Simulation summary

At the DFT (PBE) level, Ge1 N8 Si4 Zr1 in F-43m, no. 216 (remark: doubtful: it includes the strain energy of another functional's geometry) shows an E_form of -0.8 eV per atom.
At the DFT (r2SCAN) level, B2 Mn1 V1 in Amm2, no. 38 (remark: doubtful) shows an E_form of -0.7 eV per atom.
At the DFT (PBEsol) level, a sheet of FeCrO4 shows a maximum atom-resolved spin moment of 1.943 μ_B.
According to PBE+D3, an Al1 B1 P2(100) slab in C2/m, no. 12 (5.9 Å film) has a work function of 5.0 eV.
At the DFT (r2SCAN) level, Al3 N4 Y1 in Pmmm, no. 47 shows a volume per atom of 10 Å^3/atom.
According to DFT (PBE), Cd_Zn^× in Cd2 Mg1 Te4 Zn1 in I-4, no. 82 (32-atom cell) has a mean outward NN displacement Δr around the defect of 0.146 Å and a maximum host-atom displacement of 0.148 Å.
According to DFT (r2SCAN), Pb_Al (site 1 of 2) in Al1 Ga1 In1 N3 in P3m1, no. 156 (1 in 6) (remark: doubtful: the moment doesn't fit the electron count, so bands are partly filled on this k-mesh) has a theoretical largest spacing between adjacent energy levels near the Fermi level of 0.596 eV and a theoretical electronic gap between occupied and empty levels of 0.000 eV.
According to DFT (PBEsol), an ordered Ge0.5Si0.5O2(001) slab in P21, no. 4 (7.0 Å film) has a mean NN distance of 1.628 Å, an extent of the slab's atomic coordinates along the surface normal of 6.516 Å and a smallest interatomic separation of 1.622 Å.
According to DFT (PBEsol), Vac_Ga^× (site 3 of 3) in As3 Ga7 P4 in R3, no. 146 (42-atom cell) has a mean outward NN displacement Δr around the defect of -0.209 Å and a maximum host-atom displacement of 0.215 Å.
According to DFT (r2SCAN), an Al2 In1 N3(110) slab in Cmc21, no. 36 (9.8 Å film) has a surface energy of 2.1 J m⁻².
At the DFT (PBEsol) level, a C1 Cr1 Hf2 N2(11-20) slab in P3m1, no. 156 (7.9 Å film) shows a mean NN distance of 2.046 Å, an extent of the slab's atomic coordinates along the surface normal of 6.270 Å and a smallest interatomic separation of 1.839 Å.
According to DFT (r2SCAN), a Cu1 P1 Si1 Zr1(100) slab in P4/nmm, no. 129 (7.1 Å film) (remark: doubtful: it includes the strain energy of another functional's geometry) has a surface energy of 1.9 J m⁻².
According to DFT (PBEsol), Ba2 O6 Ti1 Zr1 in P4/mmm, no. 123 has an a-axis lattice constant of 5.750 Å, a c of 4.102 Å, a calculated density of 6.242 g/cc, a mean NN distance of 2.174 Å and a mean interatomic distance between barium and its 12 nearest neighbouring atoms of 2.884 Å.
At the revPBE level, an Ag1 Cu2 Sn1(010) slab in P21/m, no. 11 (8.9 Å film) shows a work function of 4.2 eV.
At the DFT (r2SCAN) level, C_N (site 3 of 3) in ordered Sc0.8In0.2N in R-3m, no. 166 (1 in 15) shows a theoretical largest spacing between adjacent energy levels near the Fermi level of 0.710 eV and a theoretical electronic gap between occupied and empty levels of 0.000 eV.
At the DFT (LDA) level, Vac_Sc^× (site 2 of 2) in ordered Sc0.5In0.5N in P2/m, no. 10 (24-atom cell) (remark: doubtful: the moment doesn't fit the electron count, so bands are partly filled on this k-mesh) shows a total magnetization of the cell of 2.057 μ_B and a maximum atom-resolved spin moment of 0.253 μ_B.
According to DFT (PBEsol), a Nb3 S4(0001) slab in P63/m, no. 176 (6.7 Å film) has a theoretical bandgap of 0.0 eV. In experiments on bulk Nb3 S4 (P63/m), the band gap is 0 eV (a metal, no gap).
At the RPBE level, a S3 Te1(111) slab in Im-3m, no. 229 (9.6 Å film) shows an E_vac − E_CBM of 5.2 eV.
According to DFT (PBEsol), an ordered MgS0.6Se0.4(010) slab in Cm, no. 8 (8.2 Å film) has an E_vac − E_CBM of 3.3 eV.
At the DFT (PBEsol) level, Br substituting for S in rock-salt BaS in Fm-3m (1 in 16) (remark: doubtful) shows a total magnetization of the cell of 0.254 μ_B and a maximum atom-resolved spin moment of 0.005 μ_B.
According to DFT (PBEsol), a thin (111)-oriented layer of Gd1 Pt3 (about 9 Å thick, with La for the outermost Gd) has an electronic DOS in a window of about ±0.2 eV centered on the Fermi energy of 0.927 states/eV per atom, a spin polarisation in the vicinity of the Fermi level of 1.04 % and a maximum atom-resolved spin moment of 6.904 μ_B.
At the rev-vdW-DF2 level, Vac_Ti^× in C1 Hf1 N1 Ti1 in R3m, no. 160 (28-atom cell, from the pure elements) (remark: doubtful: it includes the strain energy of another functional's geometry) shows an E_f of 5.8 eV.
At the B3LYP level, Vac_Hf^× in ordered Hf0.5Ti0.5O2 in I-4m2, no. 119 (30-atom cell) shows a theoretical largest spacing between adjacent energy levels near the Fermi level of 2.686 eV, a theoretical electronic gap between occupied and empty levels of 1.336 eV, a total magnetization of the cell of 4 μ_B and a maximum atom-resolved spin moment of 1.234 μ_B. Experiment gives Hf0.5Ti0.5O2 (orthorhombic, Pbcn) an optical gap of 3.42 eV (film, as deposited, indirect allowed transition, XPS Hf:Ti 0.48:0.52, optical absorption).
According to DFT (LDA), D022 ZrAl3 has an electronic DOS in a window of about ±0.2 eV centered on the Fermi energy of 0.331 states/eV per atom and an avg. Fermi velocity v_F of 6.049 10⁵ m/s.